First-principles data

* rhombohedral BaPdAgZn [R3m]: PBEsol density of states within about 0.2 eV of the Fermi energy 0.412 states/eV per atom, average band velocity magnitude at EF 5.615 10⁵ m/s, polycrystalline shear modulus in the Voigt-Reuss-Hill approximation 21.18 GPa, E_Hill 55.78 GPa, elastic constant C11 97.48 GPa, elastic constant C12 44.55 GPa
* Co2AlGe2 [P-3m1], (0001) surface, 14.1 Å film: LDA density of states within about 0.2 eV of the Fermi energy 0.408 states/eV per atom
* tetragonal Ti2Ag [I4/mmm], (100) face, 4.4 Å slab: LDA density of states within about 0.2 eV of the Fermi energy 1.864 states/eV per atom
* hexagonal HfCoAl [P-62m], (10-10) face, 17.7 Å slab: SCAN+rVV10 density of states within about 0.2 eV of the Fermi energy 0.763 states/eV per atom
* monoclinic La3Ag2Ga4 [C2/m]: PBEsol density of states within about 0.2 eV of the Fermi energy 0.630 states/eV per atom
* tetragonal MgPd5Ag4 [P4/mmm]: HISS density of states within about 0.2 eV of the Fermi energy 0.168 states/eV per atom
* hexagonal CrRh2 [P-62m], (10-10) face, 18.4 Å slab: PBEsol density of states within about 0.2 eV of the Fermi energy 1.238 states/eV per atom, DOS spin polarization near EF 6.42 %, maximum local spin moment 2.272 μ_B
* rhombohedral La2Pd6Al [R-3m], (10-11) face, 9.6 Å slab: r²SCAN density of states within about 0.2 eV of the Fermi energy 0.355 states/eV per atom
* tetragonal V3Mo4 [I4/mmm]: LDA density of states within about 0.2 eV of the Fermi energy 0.589 states/eV per atom
* monoclinic Hf3VS2Se6 [Cm], free-standing 2D crystal, 1-layer: LDA density of states within about 0.2 eV of the Fermi energy 0.440 states/eV per atom, DOS spin polarization near EF 88.85 %, maximum local spin moment 1.116 μ_B
* Zr3Ga3Al [C2/m], (001) surface, 12.6 Å film: PBEsol density of states within about 0.2 eV of the Fermi energy 0.570 states/eV per atom
* Y3Au4Ga2 [C2/m], (010) surface, 9.0 Å film: r²SCAN density of states within about 0.2 eV of the Fermi energy 0.595 states/eV per atom